DFT results

| formula | symmetry | method | V/N [Å³/atom] |
|---|---|---|---|
| orthorhombic Zr2O(AsO4)2 | Cmce | DFT-r2SCAN | 14.4 |
| rhombohedral MgPoF6 | R-3 | DFT-r2SCAN | 14.8 |
| monoclinic Na2Ge3P3 | C2/m | DFT-r2SCAN | 22.6 |
| orthorhombic KBa3(CN2)(N3)F4 | Cmme | r2SCAN+rVV10 | 17.6 |
| tetragonal KCu6O8 | P4_2/nmc | DFT-r2SCAN | 18.0 |
| hexagonal Zr5Sb3N | P6_3/mcm | DFT-r2SCAN | 19.7 |
| AlB2-type NbB2 | P6/mmm | DFT-r2SCAN | 9.2 |
| tetragonal Be3Ge2SiAs6 | I-42d | r2SCAN+rVV10 | 19.3 |
| monoclinic Ca2SiS4 | P2_1/m | DFT-r2SCAN | 22.3 |
| monoclinic ScZr3C3Br2 | P2/m | DFT-r2SCAN | 17.1 |
| tetragonal MgCr4Pd5Pt2 | P4/mmm | DFT-r2SCAN | 14.7 |
| trigonal SrMg2B30C6N24 | P-3 | DFT-r2SCAN | 9.6 |